First-principles data

Crystal; Space group; System; Theory; Formation energy [eV/atom]
Sn₄S₅Se₃; #160; -; r²SCAN; -0.48
K2AgBi; Cmcm; -; PET-OMat-S (machine-learned potential); -0.33
MoWS₄; -; nanosheet; PBE; -0.87
VNb₃Ta₂N₆; #143; -; MACE-MPA-0 (machine-learned potential); -0.93